With PBEsol, we obtain for the (110) surface of Zr2InAl (space group Pmmm) (10.0 Å film) a density of states N(E) averaged over approximately E<sub>F</sub> ± 0.2 eV of 0.951 states/eV per atom.